single Co adatom on Mo(1 ML, pseudomorphic)/Ru(0001) by r2SCAN+rVV10 (remark: this method missed its lab check on metal adatoms; functionals disagree on its spin; the added element's arrangement is assumed) -> ΔE_ads from the free atom (negative = exothermic) -4.380 eV
single Ru adatom on Cu(100) with Sb in a quarter of its top layer by RPBE (remark: the same calculation in r2SCAN+rVV10 missed its lab check on metal adatoms; the adatom is metastable, as it's lower once it enters or rearranges the surface; the added element's arrangement is assumed) -> ΔE_ads from the free atom (negative = exothermic) -2.954 eV